RPBE//rev-vdW-DF2 predicts that the net ALD reaction W(CH3)6(g) + 4 SiH3Cl(g) → WSi2(s) + 6 CH3(g) + 6 H2(g) + 2 SiCl2(g) (remark: this method missed its lab check, putting depositions too far uphill) has a reaction energy (electronic) of 8.06 eV, a Gibbs free energy of reaction at 200 °C and 1 bar partial pressure of each gas of 1.35 eV, a Gibbs free energy of reaction at 300 °C and 1 bar partial pressure of each gas of 0.13 eV and a Gibbs free energy of reaction at 400 °C and 1 bar partial pressure of each gas of -1.08 eV. r2SCAN-D4//ωB97X-D3(BJ) gives e + BH(NH2) → NH2 + BH+ + 2e (dissociative ionization, gas phase) (remark: not checked against measurements) a minimum energy thermochemically required for the reaction at 0 K of 14.77 eV. r2SCAN meta-GGA predicts that an O atom (bonded to 3 In and 1 Ga at 1.96 to 2.35 Å) in amorphous mixed oxide of indium, gallium and zinc in the atomic proportions 2:1:1 (defect-free, quenched sample 1) (remark: such values missed their lab check; a learned potential made the glass) has a C_Q(¹⁷O) of 3.66 MHz and a η (EFG) of 0.41. r2SCAN-D4//ωB97X-D3(BJ) gives the gas-phase dissociation AsH2(NEtMe) → AsH(NEtMe) + H (remark: not checked against measurements) a 0 K bond dissociation energy of 2.71 eV. DD-PBE0 + transition-state theory with r2SCAN prefactors predicts that hydrogen interstitial in a-In2O3 (mean over sites) (remark: a learned potential made the glass; not checked against measurements) has a log10(rate/s⁻¹) at T = 100 °C, Grotthuss-type proton hop from O to O with the lowest barrier, charge +1 of 6.5, a log10(rate/s⁻¹) at T = 250 °C, Grotthuss-type proton hop from O to O with the lowest barrier, charge +1 of 8.4 and a log10(rate/s⁻¹) at T = 400 °C, Grotthuss-type proton hop from O to O with the lowest barrier, charge +1 of 9.3. PBEsol on HSE06 geometries predicts that interstitial H (charge -1; 3.4 Å into the Si0.75Ge0.25 from the interface; nearest its centre are H at 0.0 Å, Si at 1.6 Å and Si at 2.4 Å) in a stack of SiO2/Si0.75Ge0.25(001) stack with the Si0.75Ge0.25 coherently strained to silicon (remark: atoms' shifts narrowly missed their lab check; one small model of the interface; the alloy is an ordered stand-in) has a mean defect-induced chemical shift of the silicon 2p binding energy (initial state, 2 atoms, higher-valued of 2 environments at 2.8 Å from the defect centre) of -0.28 eV, an initial-state Si 2p binding energy shift due to the defect, for a single atom 3.0 Å from the defect centre of -0.27 eV, an initial-state O 1s binding energy shift due to the defect, for a single atom 3.7 Å from the defect centre of -0.30 eV, an initial-state Ge 2p binding energy shift due to the defect, for a single atom 4.2 Å from the defect centre of -0.62 eV, an initial-state O 1s binding energy shift due to the defect, for a single atom 4.2 Å from the defect centre of -0.28 eV and an initial-state Si 2p binding energy shift due to the defect, for a single atom 4.3 Å from the defect centre of -0.24 eV. CCSD(T)//PBE0-D3(BJ) gives the gas-phase reaction InH2(OMe) → InH3 + HCHO (remark: not checked against measurements) an enthalpy of activation at 298 K (one step) of 125.0 kJ/mol. rev-vdW-DF2//r2SCAN+rVV10 gives the reaction CH3* → CH2* + H* (decomposition of an adsorbed fragment; the group's H moves to a surface C atom that is two bonds from its site) at two neighbouring atoms of a step's edge (C-CH3 and bare C) on otherwise hydrogen-covered (0001) face of 4H-SiC with bilayer steps (2.62 nm² cell) (remark: r2SCAN+rVV10 missed its lab check on barriers) an E_act of 1.20 eV and a reverse barrier of 1.43 eV. rev-vdW-DF2 predicts that the reaction Ti(N(CH3)2)2(NH3)* → Ti(N(CH3)2)2* + NH3* on N/Ti-terminated TiN(100) (remark: this method puts whole depositions too far uphill) has an energy of reaction with all species adsorbed separately of 0.02 eV. DFT-LDA gives a 3-layer stack of InSe in AbbA BccB AbbA stacking (sites lettered from the bottom, anions in capitals) (remark: not checked against measurements) an out-of-plane distance between the interfacial atomic planes of layers 1 and 2 from the bottom of 2.871 Å and an out-of-plane distance between the interfacial atomic planes of layers 2 and 3 from the bottom of 2.871 Å. ωB97M-V//ωB97X-D3(BJ) predicts that the gas-phase dissociation BMe2⁺ → BMe + CH3⁺ (remark: not checked against measurements) has a fragmentation energy at 0 K of 6.99 eV. scalar-relativistic r2SCAN predicts that a homonuclear pair of neutral technetium atoms in isolation (lowest electronic state found, spin-unrestricted) has a ⟨S^2⟩ at 1.3 Å separation of 2.01, a ⟨S^2⟩ at 1.4 Å separation of 2.01, a ⟨S^2⟩ at 1.5 Å separation of 2.13, a ⟨S^2⟩ at 1.6 Å separation of 2.01, a ⟨S^2⟩ at 1.8 Å separation of 2.01 and a ⟨S^2⟩ at 2 Å separation of 1.28. r2SCAN+rVV10 predicts that gadolinium and tantalum co-doped tetragonal-phase Hf0.5Zr0.5O2 (P42/nmc), at 12.5% and 12.5% of cation sites, respectively (stress-free, one quasi-random Hf12Zr12Gd4Ta4O64 cell) has a mean net Bader charge of Gd of 2.23 e, a mean net Bader charge of Hf of 2.74 e, a mean net Bader charge of Zr of 2.70 e, a mean net Bader charge of Ta of 3.00 e and a mean net Bader charge of O of -1.35 e. transition-state theory on r2SCAN+rVV10 gives the reaction SbH3(g) → SbH2* + H* (dissociative adsorption) at two bonded surface atoms (bare Ge and bare Ge) on otherwise H-passivated Ge(110) surface (1.36 nm² cell) (remark: this method missed its lab check on barriers) a decadic logarithm of the rate per available site in 1/s, from the gas phase over the barrier, at 1 Torr and 300 °C of 3.0, a decadic logarithm of the rate per available site in 1/s, from the gas phase over the barrier, at 1 Torr and 400 °C of 2.9, a decadic logarithm of the rate per available site in 1/s, from the gas phase over the barrier, at 1 Torr and 500 °C of 2.9, a log10 of the rate constant in s⁻¹ from the adsorbed state at 300 °C of 8.2, a log10 of the rate constant in s⁻¹ from the adsorbed state at 400 °C of 8.8 and a log10 of the rate constant in s⁻¹ from the adsorbed state at 500 °C of 9.3. r2SCAN meta-GGA predicts that an O atom (bonded to 2 In and 1 Ga; 2.79 Å from the defect) at an O vacancy holding two H (charge +2; as one H on metal and a hydroxyl; the missing O was bonded to 2 Ga and 2 Zn; nearest metals Ga at 1.8 Å, Ga at 1.9 Å, Zn at 2.6 Å, Zn at 3.4 Å and Zn at 3.6 Å) in low-density amorphous InGaZnO4 (5.24 g/cm³) (remark: such values missed their lab check; a learned potential made the glass; includes a lasting rearrangement of the glass) has a C_Q(¹⁷O) of 4.88 MHz and a η (EFG) of 0.67. DFT-LDA predicts that w-Al0.75Sc0.25N with 6.25% Zr and 2.08% compensating vacancies on the cation sublattice (stress-free, one quasi-random Al32Sc12Zr3N48 cell, uniform polarization reversal through the layered hexagonal structure) (remark: the same calculation in r2SCAN+rVV10 missed its lab check; real films switch at far lower fields) has an intrinsic E_c from the steepest slope of the path (forward) of 9.1 MV/cm and a backward intrinsic coercive field (maximum-slope estimate from the switching path) of 8.2 MV/cm.